DFT results

* amorphous SiO2 with 4.1 Si-CH3 per nm², etch step (*O)2Si(CH3)2 + HF(g) + NH3(g) → (*O)SiF(CH3)2 + *OH + NH3(g) (HF breaking the Si-O back bond, with NH3 as the proton's relay), at the Si that starts bonded to O at 1.64, O at 1.65, C at 1.84 and C at 1.85 Å, whose 1.64 Å bond breaks, 1.45 nm² cell: r2SCAN+rVV10 (remark: may include the release of crowding strain; one patch of a glass that a learned potential made; one site of one small amorphous model) top of the slab's occupied states relative to vacuum at the end of the step, with any evolved gas removed -7.40 eV, bottom of the slab's unoccupied states relative to vacuum at the end of the step, with any evolved gas removed -0.97 eV, outward surface dipole change per cell from before to after the step, with any gas-phase product removed 0.15 e Å
* Si(111) with all other surface sites terminated by H, reaction CH3* + H* → CH4(g) (recombinative desorption) at two neighbouring top atoms (Si-CH3 and Si-H), 1.15 nm² cell: r2SCAN+rVV10 (remark: its k-points omit Γ, so the gap may be too wide) pre-reaction HOMO level of the slab relative to E_vac -4.85 eV, pre-reaction slab LUMO (vs. vacuum) -3.58 eV